Within DFT-r2SCAN, In2BSb3 in P-3m1 (-1% biaxial strain in the (11-20) plane) is found to have a cell volume per atom of 23.9 Å³/atom.
Within PET-OMat-S (machine-learned potential), Ni6Ge2Si in P-6 is found to have a polycrystalline shear modulus in the Voigt-Reuss-Hill approximation of 63.98 GPa, an E_VRH of 171.1 GPa, an elastic constant C11 of 285.1 GPa, an elastic constant C12 of 140.0 GPa, an elastic constant C13 of 152.1 GPa and an elastic constant C33 of 174.2 GPa.